DFT results

Task: estimate the RPBE ΔSCF on r2SCAN+rVV10 geometries result for a surface Co atom (bonded to H and 7 Si; 0.6 Å below the adsorbate-free surface's top heavy atom) beside reacted SiH3(NiPr2) (split into C6H16NSi (on Co and Si) and H (on Co and Si)) on adsorbate-free (111) surface of CoSi2 with Si/Co/Si as its top three atomic layers (coverage 0.91 × 10¹⁴ cm⁻²) (remark: its lab check passed, but had no case like this; other products may be lower).
Answer: core-level Co 2p3/2 binding-energy shift (relative to the substrate's own line) -0.07 eV

Task: estimate the PBEsol ΔSCF on r2SCAN+rVV10 geometries result for a surface Co atom (bonded to H and 9 Co; level with the adsorbate-free surface's top heavy atom; one of 2 alike) beside reacted H2 (split into 2 × H (on Co)) on clean Co(0001) (coverage 1.19 × 10¹⁴ cm⁻²) (remark: other products may be lower; about the mean of a spin-split line).
Answer: core-level Co 2p3/2 binding-energy shift (relative to the substrate's own line) -0.12 eV